Within PET-OMat-S (machine-learned potential), orthorhombic barium iron tin oxide (Ba₂FeSnO₆) (Pmmm) (remark: doubtful) is found to have a min. optical phonon freq. at Γ (imag. as negative) of 94.21 1/cm. Within DFT-PBE, cubic nickel disilicide (NiSi₂) (Fm3̄m) is found to have a min. optical phonon freq. at Γ (imag. as negative) of 299.2 1/cm. SnGeSeTe (P4mm) was studied in PET-OMat-S (machine-learned potential), where its min. optical phonon freq. at Γ (imag. as negative) equals 39.24 1/cm. Within PET-MAD-S 1.6 (machine-learned potential), cubic intermetallic Ta₇Nb (Im3̄m) is found to have a min. optical phonon freq. at Γ (imag. as negative) of 82.34 1/cm.